Computed values

1. (11$\bar{2}$0)-oriented TaFeGe surface (P6$_3$mc), film thickness 6.1 Å: DFT (r2SCAN) average nearest-neighbor distance ⟨d$_{NN}$⟩ 2.511 Å, separation of the film's two opposite outermost atomic planes 4.528 Å, minimum interatomic distance 2.491 Å
2. Ba$_3$Al$_5$ (P6$_3$/mmc), point defect In$_\text{Al}$ (3-fold site), 1 out of 20: rVV10 DOS within ~0.4 eV of E$_F$ 0.507 states/eV per atom
3. zinc fluorotitanate (Fm$\bar{3}$m), neutral point defect Ti$_\text{Zn}$, 32-site supercell: vdW-DF-cx total spin moment per cell 2 Bohr magnetons, max. atomic spin moment m$_s$ 0.861 Bohr magnetons
4. NiAlS2 (I-42d), Pt substituting for Ni, 10% Pt: DFT (r2SCAN) lattice parameter along the a axis 5.268 Å, c-axis lattice parameter 10.34 Å, average distance from the impurity site to the 4 nearest atoms 2.384 Å, relative variation of the volume per atom 1.194 %
5. SrMgCu$_2$Ga$_2$ (C2/m), point defect Ca$_\text{Mg}$, 1 out of 4: DFT (PBEsol) DOS within ~0.4 eV of E$_F$ 0.446 states/eV per atom
6. MgHf$_3$Pd$_{12}$ (P4/mmm), point defect Co$_\text{Pd}$ (site 1 of 5), 1 out of 24: DFT (PBEsol) (remark: doubtful) DOS within ~0.4 eV of E$_F$ 0.370 states/eV per atom
7. SrTiIr (P4/nmm): DFT (r2SCAN) calculated VBM–CBM gap 0.00 eV
8. Ru2ZnO6 (P42/mnm), Ir substituting for Ru, 1 in 8: hybrid DFT (HSE06) (remark: doubtful: it includes the strain energy of another functional's geometry) substitutional energy 0.51 eV